First-principles data

crystal, case, functional, remark, result
Nb + Ag system (two neutral atoms in free space), "b = 0 trajectory on the lowest electronic state found, as a function of relative translational energy", scalar-relativistic ωB97M-V, not checked against measurements, apsis of the collision at 1 eV 2.065 Å; apsis of the collision at 3 eV 1.924 Å; apsis of the collision at 10 eV 1.686 Å; apsis of the collision at 30 eV 1.433 Å; apsis of the collision at 100 eV 1.155 Å; apsis of the collision at 300 eV 0.920 Å
IrH(PF3)4(ads) → IrH(PF3)3(ads) + PF3(ads) on mixed-terminated (Al/Ir) IrAl(110), -, rev-vdW-DF2, "a lower path, on which other bonds change too, may exist", "iridium-phosphorus distance in the activated complex (bond being broken) 2.81 Å; rigid-slab imaginary frequency at the first-order saddle point, given as a positive number 35 1/cm; q_Bader(ads) at the TS -0.19 e; ΔE_ZPE‡ for the forward reaction -0.05 eV"